Computed values

With HSE06 on r2SCAN geometries, we obtain for an O atom (neighbours Zn at 1.91 Å (which has 4 O), In at 2.04 Å (4 O), In at 2.09 Å (4 O); 1.81 Å from the defect) at an O vacancy (charge +1; the missing O was bonded to 3 In and 1 Zn; nearest metals In at 1.9 Å, Zn at 2.2 Å, In at 2.5 Å, In at 2.8 Å and In at 2.9 Å) in InGaZnO4 in a low-density amorphous state at 5.53 g/cm³ (remark: a learned potential made the glass; this form is never the stable one in HSE06) a spin-up minus spin-down s-electron count in the atomic PAW sphere of 0.010 electrons and a p spin population ρp inside the atom's PAW sphere of 0.046 electrons.